compound, space group, case, theory, result
CaHfSb2S2, "P4mm, #99", in the unit cell of SrHfSb2S2, r2SCAN, mean NN distance 2.713 Å; average distance from the Ca site to its 5 nearest neighbors 2.904 Å
Cu3In, "Pm-3m, #221", -, PBEsol, elastic stiffness c44 69.40 GPa; polycrystalline Poisson's ratio ν (Hill average) 0.355; isotropic aggregate V_P 4.511 km s⁻¹; polycrystalline transverse sound velocity 2.139 km s⁻¹; Debye temperature (elastic) 299.6 K